{"formula": "C36H16N4O2", "sg": "P-1", "xc": "r²SCAN+rVV10", "formation enthalpy [eV per atom]": -0.03}
{"formula": "CoTcO4Cl", "sg": "P-1, #2", "xc": "r²SCAN+U+rVV10", "volume magnetization μ0M [T]": 0.33}
{"formula": "LaAu4Sn6", "sg": "I-42m, #121", "xc": "DFT (r2SCAN)", "bare intraband plasma frequency ħω_p [eV]": 2.73, "smallest eigenvalue of the unscreened plasma frequency tensor [eV]": 2.65, "lowest-energy plasmon [eV]": 11.59, "plasmonic figure of merit −ε′/ε″ at 633 nm": 0.32, "αs (opaque sample) [%]": 33, "T_vis of a 10 nm film [%]": 15}
{"formula": "CuGaTiTe3", "sg": "P2_1/m, #11", "xc": "r²SCAN+rVV10", "avg. Bader vol. (Cu) [Å3]": 14.2, "avg. Bader vol. (Ga) [Å3]": 21.3, "avg. Bader vol. (Ti) [Å3]": 11.1, "avg. Bader vol. (Te) [Å3]": 33.6}
{"formula": "YbAl3(BO3)4", "sg": "R32", "xc": "DFT (r2SCAN)", "ab-plane hole mass [m_0]": 18}
{"formula": "CuCoS4", "sg": "P2_1/c, #14", "xc": "DFT (r2SCAN)", "formation enthalpy [eV per atom]": -0.31}
{"formula": "LaB4", "sg": "P4/mbm, #127", "xc": "DFT (r2SCAN)", "remark": "metallic, and in good metals electrons carry most of the heat", "ratio of bulk to shear moduli (K/G)": 1.08, "longitudinal elastic wave velocity (vl) [km s⁻¹]": 8.48, "shear-wave speed cs [km s⁻¹]": 5.46, "average acoustic velocity [km s⁻¹]": 6.00, "Debye temperature (ΘD) [K]": 797, "minimum lattice thermal conductivity κ_min [W/(m·K)]": 2.2}
{"formula": "SrNiPdAl5", "sg": "Imm2", "xc": "DFT (r2SCAN)", "formation enthalpy [eV per atom]": -0.58}
{"formula": "Ba2Pd3", "sg": "Cmce", "xc": "DFT (r2SCAN)", "remark": "metallic, and in good metals electrons carry most of the heat", "ratio of bulk to shear moduli (K/G)": 3.17, "longitudinal elastic wave velocity (vl) [km s⁻¹]": 3.23, "shear-wave speed cs [km s⁻¹]": 1.52, "average acoustic velocity [km s⁻¹]": 1.71, "Debye temperature (ΘD) [K]": 173, "minimum lattice thermal conductivity κ_min [W/(m·K)]": 0.40}
{"formula": "Rb3K2AgI6", "sg": "C2/m, #12", "xc": "r²SCAN+rVV10", "nearest-neighbour bond length d(Ag–I) [angstrom]": 3.16, "nearest-neighbour bond length d(K–I) [angstrom]": 3.46, "nearest-neighbour bond length d(Rb–I) [angstrom]": 3.56}
{"formula": "In6GaBi4", "sg": "P-6m2, #187", "xc": "r²SCAN+rVV10", "real part ε1 of the complex permittivity for 633 nm light": -22, "Im(ε) at 633 nm": 24}
{"formula": "Li4Sn3V5O16", "sg": "P1, #1", "xc": "r²SCAN+U", "formation enthalpy [eV per atom]": -2.27}
{"formula": "Y5Cu", "sg": "C2/m, #12", "xc": "DFT (r2SCAN)", "d ln μ/d ln V of the magnetic moment μ": 1.01, "K [GPa]": 44.7}
{"formula": "Fe5Co3", "sg": "P4/mmm", "xc": "DFT (r2SCAN)", "bare intraband plasma frequency ħω_p [eV]": 6.27, "smallest eigenvalue of the unscreened plasma frequency tensor [eV]": 6.21, "lowest-energy plasmon [eV]": 6.97, "plasmonic figure of merit −ε′/ε″ at 633 nm": 0.01, "αs (opaque sample) [%]": 38, "T_vis of a 10 nm film [%]": 23}
{"formula": "La2PdAg2", "sg": "Amm2, #38", "xc": "DFT (r2SCAN)", "Vzz at the Pd nucleus [×10²¹ V/m²]": -13.3, "asymmetry parameter of the electric field gradient at Pd": 0.58, "Pd quadrupolar coupling constant CQ (absolute value) [MHz]": 213, "highest Pd NQR frequency [MHz]": 60.4}
{"formula": "SrAg2TiS4", "sg": "I222, #23", "xc": "DFT (r2SCAN)", "nearest-neighbour bond length d(Ti–S) [angstrom]": 2.28, "nearest-neighbour bond length d(Ag–S) [angstrom]": 2.48, "nearest-neighbour bond length d(Sr–S) [angstrom]": 3.18}
{"formula": "BaPdAuIn", "sg": "R3m, #160", "xc": "DFT (r2SCAN)", "In 5s orbital occupancy per atom": 1.4, "EF-referenced center of mass of the occupied In 5s partial DOS [eV]": -5.89, "In 5p orbital occupancy per atom": 2.5, "EF-referenced center of mass of the occupied In 5p partial DOS [eV]": -2.73}
{"formula": "CaPt2Si4", "sg": "Pnma, #62", "xc": "DFT (r2SCAN)", "avg. Bader charge (Ca) [e]": 1.34, "avg. Bader charge (Pt) [e]": -1.72, "avg. Bader charge (Si) [e]": 0.53}
{"formula": "Ba2Pt4CuIn3", "sg": "P-4m2, #115", "xc": "DFT (r2SCAN)", "Vzz at the Ba nucleus [×10²¹ V/m²]": -0.85, "asymmetry parameter of the electric field gradient at Ba": 0.48, "Ba quadrupolar coupling constant CQ (absolute value) [MHz]": 4.84, "highest Ba NQR frequency [MHz]": 2.51, "Vzz at the Cu nucleus [×10²¹ V/m²]": 0.60, "asymmetry parameter of the electric field gradient at Cu": 0.00}
{"formula": "(HCl)(HI)", "sg": "Cm, #8", "xc": "r²SCAN+rVV10", "computed direct band gap with SOC [eV]": 4.47}
{"formula": "TiPdAl", "sg": "P63/mmc", "xc": "DFT (r2SCAN)", "mean atomic volume [A^3/atom]": 15.3}
{"formula": "NiSb(PO4)2", "sg": "P2_1/m, #11", "xc": "r²SCAN+U shifted to the HSE06 gap", "direct absorption onset at α = 10 μm⁻¹ [eV]": 1.11, "ideal PCE at 0.5 μm absorber thickness (direct transitions only) [%]": 24.6}
{"formula": "Na9CeSi4S12", "sg": "C2, #5", "xc": "r²SCAN shifted to the HSE06 gap", "static refractive index n(0)": 1.92, "electronic contribution to the dielectric constant": 3.68, "RI at 589 nm": 1.96, "long-wavelength refractive-index anisotropy": 0.073, "refractive-index anisotropy at 589 nm": 0.079, "constringence": 35}
{"formula": "YRe4B4", "sg": "P4_2/nmc, #137", "xc": "DFT (r2SCAN)", "imaginary part of the interband dielectric function at 3 eV": 13, "imaginary part of the interband dielectric function at 5 eV": 12}
{"formula": "Nb3SbTe3", "sg": "P6_3/m, #176", "xc": "r²SCAN+rVV10", "11 component of the elastic stiffness tensor in Voigt notation [GPa]": 107, "12 component of the elastic stiffness tensor in Voigt notation [GPa]": 41.2, "13 component of the elastic stiffness tensor in Voigt notation [GPa]": 57.4, "33 component of the elastic stiffness tensor in Voigt notation [GPa]": 126, "44 component of the elastic stiffness tensor in Voigt notation [GPa]": 63.6}
{"formula": "Cu2B2SeS3", "sg": "C2, #5", "xc": "DFT (r2SCAN)", "11 component of the elastic stiffness tensor in Voigt notation [GPa]": 202, "12 component of the elastic stiffness tensor in Voigt notation [GPa]": 86.4, "13 component of the elastic stiffness tensor in Voigt notation [GPa]": 61.5, "22 component of the elastic stiffness tensor in Voigt notation [GPa]": 174, "23 component of the elastic stiffness tensor in Voigt notation [GPa]": 83.0, "33 component of the elastic stiffness tensor in Voigt notation [GPa]": 204}
{"formula": "Y2ZrRhPt2Zn3", "sg": "Amm2, #38", "xc": "DFT (r2SCAN)", "Vzz at the Rh nucleus [×10²¹ V/m²]": -8.92, "asymmetry parameter of the electric field gradient at Rh": 0.91}
{"formula": "C6H10N3O6PZn", "sg": "P-1, #2", "xc": "r²SCAN+rVV10", "mh* at 2° from [10−1] [m_0]": 9.3, "mh* (22° from a) [m_0]": 41}
{"formula": "Ta3Nb2Ru", "sg": "Imma", "xc": "DFT (r2SCAN)", "R(450 nm) [%]": 56, "R(550 nm) [%]": 58, "R(633 nm) [%]": 59, "R(650 nm) [%]": 59}
{"formula": "Ti3VNi2", "sg": "Pmma, #51", "xc": "DFT (r2SCAN)", "Vzz at the V nucleus [×10²¹ V/m²]": 4.56, "asymmetry parameter of the electric field gradient at V": 0.73, "V quadrupolar coupling constant CQ (absolute value) [MHz]": 5.73, "highest V NQR frequency [MHz]": 1.16, "Vzz at the Ni nucleus [×10²¹ V/m²]": -1.40, "asymmetry parameter of the electric field gradient at Ni": 0.43}
{"formula": "half-Heusler MgAuSn", "sg": "F-43m", "xc": "DFT (r2SCAN)", "Au 5d partial density of states at the Fermi level per eV per Au atom": 0.075, "Sn 5s partial density of states at the Fermi level per eV per Sn atom": 0.037, "Sn 5p partial density of states at the Fermi level per eV per Sn atom": 0.66}
{"formula": "ScRh4Zn8", "sg": "I4/mmm", "xc": "DFT (r2SCAN)", "remark": "metallic, and in good metals electrons carry most of the heat", "ratio of bulk to shear moduli (K/G)": 2.24, "longitudinal elastic wave velocity (vl) [km s⁻¹]": 4.99, "shear-wave speed cs [km s⁻¹]": 2.64, "average acoustic velocity [km s⁻¹]": 2.95, "Debye temperature (ΘD) [K]": 356, "minimum lattice thermal conductivity κ_min [W/(m·K)]": 0.94}